Calculated properties

mBEEF predicts that a neutral In vacancy (site 1 of 3) in In6AlPAs6 in Imm2 (28-atom cell) (remark: doubtful: the moment doesn't fit the electron count, so bands are partly filled on this k-mesh) has a calculated energy gap between occupied and unoccupied states of 0.000 eV. HSE06 hybrid DFT predicts that substitutional Ag on the Y site in rocksalt yttrium nitride (site fraction 1/16) has a calculated energy gap between occupied and unoccupied states of 0.000 eV. DFT (PBEsol) predicts that N substituting for P (next to 1 Al and 3 Ga) in Ga4AlP2Sb3 in Cm (1 in 6) has a calculated energy gap between occupied and unoccupied states of 0.000 eV. HSE06 hybrid DFT gives the neutral O vacancy (site 5 of 5) in Ba₂OsHO₆ in Cm (30 atoms/cell) (remark: not the ground state) a calculated energy gap between occupied and unoccupied states of 0.388 eV, a total spin magnetic moment of the cell of 5 Bohr magnetons and a maximum local spin moment of 0.962 Bohr magnetons. HISS predicts that substitutional S on the Br site in Pb₂As₃O₆Br in P2₁/m (site fraction 1/4) has a calculated energy gap between occupied and unoccupied states of 2.320 eV, a total spin magnetic moment of the cell of 1 Bohr magnetons and a maximum local spin moment of 0.828 Bohr magnetons. r2SCAN meta-GGA predicts that Pb substituting for Sb in LaAuSb in P63/mmc (1 in 12) has a calculated energy gap between occupied and unoccupied states of 0.000 eV. DFT-LDA predicts that a neutral S-on-Se antisite (site 3 of 3) in Cd₅ZnS₃Se₃ in P3m1 (36 atoms/cell) has a calculated energy gap between occupied and unoccupied states of 0.463 eV. DD-RSH-CAM gives substitutional Zr on the Bi site in Cs₂LiBiCl₆ in Fm3̄m (site fraction 1/4) a calculated energy gap between occupied and unoccupied states of 3.090 eV, a total spin magnetic moment of the cell of 1 Bohr magnetons and a maximum local spin moment of 0.737 Bohr magnetons. HSE06 hybrid DFT gives substitutional Ni on the Ga site in digallium pentatelluride in I4/m (site fraction 1/8) a calculated energy gap between occupied and unoccupied states of 0.476 eV, a total spin magnetic moment of the cell of 3 Bohr magnetons and a maximum local spin moment of 1.442 Bohr magnetons. rVV10 gives Ta₄PTe₁₅I₄ in P1 a calculated energy gap between occupied and unoccupied states of 0.000 eV. r2SCAN+rVV10 predicts that substitutional Pb on the Sn site (site 5 of 5) in Sn₅Ge₈C in Cm (site fraction 1/15) has a calculated energy gap between occupied and unoccupied states of 0.000 eV. DFT-LDA predicts that substitutional Bi on the Te site (site 1 of 2) in InSbTe₂ in R3m (site fraction 1/14) has a calculated energy gap between occupied and unoccupied states of 0.000 eV. DSH predicts that CsTlI₄ in P2₁/c has a calculated energy gap between occupied and unoccupied states of 3.009 eV. HSEsol+SOC gives Hg7Se2Te5 in P1 a calculated energy gap between occupied and unoccupied states of 0.054 eV. TPSS gives substitutional Zn on the Al site in InAlAsSb in R3m (site fraction 1/7) a calculated energy gap between occupied and unoccupied states of 0.000 eV. DFT-LDA predicts that AgGa₃As₂Se₂ in P4̄m2 has a calculated energy gap between occupied and unoccupied states of 0.000 eV.